DFT results

Formula & Case & Theory & Remark & Result \\
\hline
gas-phase reaction Cu(dmp) → Cu + dmp & dmp: 3-dimethylaminopropyl & PBE0-D3(BJ) & not checked against measurements & bond dissociation enthalpy (BDE) at 298 K 228.7 kJ mol⁻¹; entropy of reaction, ΔS_rxn (T = 298 K, P = 1 bar) 147 J/(mol K) \\
gas-phase reaction RuH2(PF3)4 → RuH(PF3)4 + H & - & PBE0-D3(BJ) & not checked against measurements & bond dissociation enthalpy (BDE) at 298 K 302.9 kJ mol⁻¹; entropy of reaction, ΔS_rxn (T = 298 K, P = 1 bar) 110 J/(mol K) \\
gas-phase reaction ReO3Me → ReO2Me + O & - & PBE0-D3(BJ) & not checked against measurements; a ground state's spin is unsure & bond dissociation enthalpy (BDE) at 298 K 633.2 kJ mol⁻¹; entropy of reaction, ΔS_rxn (T = 298 K, P = 1 bar) 155 J/(mol K) \\
gas-phase reaction SiCl3(NHMe) → SiCl3 + NHMe & - & CCSD(T)//PBE0-D3(BJ) & not checked against measurements & bond dissociation enthalpy (BDE) at 298 K 435.9 kJ mol⁻¹ \\
gas-phase reaction ScCl2(OMe) → ScCl2 + OMe & - & r2SCAN-D4//PBE0-D3(BJ) & not checked against measurements & bond dissociation enthalpy (BDE) at 298 K 471.4 kJ mol⁻¹ \\
gas-phase reaction Ga(nPr)3 → Ga(nPr)2 + nPr & - & PBE0-D3(BJ) & not checked against measurements & bond dissociation enthalpy (BDE) at 298 K 287.4 kJ mol⁻¹; entropy of reaction, ΔS_rxn (T = 298 K, P = 1 bar) 215 J/(mol K) \\
gas-phase reaction Ir(MeCp)(cod) → Ir(cod) + MeCp & cod: 1,5-cyclooctadiene & r2SCAN-D4//PBE0-D3(BJ) & not checked against measurements & bond dissociation enthalpy (BDE) at 298 K 444.4 kJ mol⁻¹ \\
the gas-phase reaction As(SiMe3)3 → As(SiMe3)2 + SiMe3 & - & ωB97M(2)//PBE0-D3(BJ) & - & bond dissociation enthalpy (BDE) at 298 K 312.4 kJ mol⁻¹ \\
gas-phase reaction Si(nBu)(OMe)3 → Si(OMe)3 + nBu & - & ωB97M(2)//PBE0-D3(BJ) & - & bond dissociation enthalpy (BDE) at 298 K 397.3 kJ mol⁻¹ \\
gas-phase reaction PH2(SMe) → PH2 + SMe & - & ωB97M-V//PBE0-D3(BJ) & not checked against measurements & bond dissociation enthalpy (BDE) at 298 K 271.0 kJ mol⁻¹; ΔrG (298 K, 1 bar) 224 kJ mol⁻¹; ΔrG (500 K, 1 bar) 192 kJ mol⁻¹; ΔrG (700 K, 1 bar) 161 kJ mol⁻¹ \\
gas-phase reaction Te(NHMe)2 → Te(NHMe) + NHMe & - & CCSD(T)//PBE0-D3(BJ) & not checked against measurements & bond dissociation enthalpy (BDE) at 298 K 207.3 kJ mol⁻¹ \\
gas-phase reaction ZrF4(C2H4) → ZrF4 + C2H4 & - & CCSD(T)//PBE0-D3(BJ) & not checked against measurements & bond dissociation enthalpy (BDE) at 298 K 30.3 kJ mol⁻¹ \\
gas-phase reaction Hf(NMe2)4(PMe3) → Hf(NMe2)4 + PMe3 & - & PBE0-D3(BJ) & not checked against measurements & bond dissociation enthalpy (BDE) at 298 K 53.5 kJ mol⁻¹; entropy of reaction, ΔS_rxn (T = 298 K, P = 1 bar) 184 J/(mol K) \\
the gas-phase reaction CoCl2(NH3) → CoCl2 + NH3 & - & ωB97M-V//PBE0-D3(BJ) in PySCF & this method missed its lab check & bond dissociation enthalpy (BDE) at 298 K 107.2 kJ mol⁻¹ \\
the gas-phase reaction SiF3(StBu) → SiF3 + StBu & - & ωB97M-V//PBE0-D3(BJ) & not checked against measurements & bond dissociation enthalpy (BDE) at 298 K 401.9 kJ mol⁻¹; ΔrG (298 K, 1 bar) 349 kJ mol⁻¹; ΔrG (500 K, 1 bar) 311 kJ mol⁻¹; ΔrG (700 K, 1 bar) 273 kJ mol⁻¹ \\
gas-phase reaction Sb(tBu)Cl2 → SbCl2 + tBu & - & CCSD(T)//PBE0-D3(BJ) & - & bond dissociation enthalpy (BDE) at 298 K 230.4 kJ mol⁻¹ \\
gas-phase reaction Mo(CO)5(py) → Mo(CO)5 + pyridine & py: pyridine & r2SCAN-D4//PBE0-D3(BJ) & this method missed its lab check & bond dissociation enthalpy (BDE) at 298 K 139.0 kJ mol⁻¹ \\
gas-phase reaction SiF3(NMe2) → SiF3 + NMe2 & - & r2SCAN-D4//PBE0-D3(BJ) & not checked against measurements & bond dissociation enthalpy (BDE) at 298 K 406.6 kJ mol⁻¹ \\
the gas-phase reaction GeMe3(iPr-amd) → GeMe3 + iPr-amd & iPr-amd: N,N'-diisopropylacetamidinato & PBE0-D3(BJ) & not checked against measurements & bond dissociation enthalpy (BDE) at 298 K 305.5 kJ mol⁻¹; entropy of reaction, ΔS_rxn (T = 298 K, P = 1 bar) 213 J/(mol K) \\
the gas-phase reaction Pd(allyl)(hfac) → Pd(hfac) + allyl & hfac: hexafluoroacetylacetonato & PBE0-D3(BJ) & not checked against measurements & bond dissociation enthalpy (BDE) at 298 K 282.0 kJ mol⁻¹; entropy of reaction, ΔS_rxn (T = 298 K, P = 1 bar) 197 J/(mol K) \\
gas-phase reaction CoF2 → CoF + F & - & r2SCAN-D4//PBE0-D3(BJ) & the program warned about an electronic state & bond dissociation enthalpy (BDE) at 298 K 528.8 kJ mol⁻¹ \\
gas-phase reaction GeH(NMe2)3 → GeH(NMe2)2 + NMe2 & - & PBE0-D3(BJ) & not checked against measurements & bond dissociation enthalpy (BDE) at 298 K 287.6 kJ mol⁻¹; entropy of reaction, ΔS_rxn (T = 298 K, P = 1 bar) 206 J/(mol K) \\
gas-phase reaction AuCl(SMe2) → AuCl + Me2S & - & PBE0-D3(BJ) & this method missed its lab check & bond dissociation enthalpy (BDE) at 298 K 216.5 kJ mol⁻¹; entropy of reaction, ΔS_rxn (T = 298 K, P = 1 bar) 150 J/(mol K) \\
gas-phase reaction BH2(OMe) → BH(OMe) + H & - & CCSD(T)//PBE0-D3(BJ) & not checked against measurements & bond dissociation enthalpy (BDE) at 298 K 435.6 kJ mol⁻¹ \\